DFT results

* SnBaO<sub>3</sub> (R-3c, rhombohedral), at the lattice parameters of PbSnO<sub>3</sub>: GW (G0W0 from PBE) theoretical smallest direct gap 2.970 eV [lab value: unstrained SnBaO3 (Pm-3m): smallest direct gap 3.5 eV (single crystal, onset of direct absorption, approximate, ellipsometry)]
* AlBN<sub>2</sub> (P-4m2, tetragonal), -1% equibiaxial strain in (001): LDA theoretical smallest direct gap 3.111 eV
* ZrBi<sub>2</sub>SrO<sub>6</sub> (R-3, rhombohedral): DD-RSH-CAM theoretical smallest direct gap 4.829 eV
* Pb3S2Se (P-3m1): HSE06 theoretical smallest direct gap 0.705 eV
* 2H-CuAlO2 (P63/mmc): DD-RSH-CAM theoretical smallest direct gap 5.092 eV
* Sr<sub>4</sub>GeSeI<sub>2</sub> (P2/m, monoclinic), at the lattice parameters of Sr<sub>4</sub>GeTeI<sub>2</sub>: r²SCAN theoretical smallest direct gap 0.558 eV
* In2Al2SbAs3 (P-4m2), +0.75% uniaxial strain along [001]: LDA theoretical smallest direct gap 0.320 eV
* Hg<sub>2</sub>Cd<sub>3</sub>Se<sub>2</sub>Te<sub>3</sub> (R3m, rhombohedral): HSE06 theoretical smallest direct gap 0.232 eV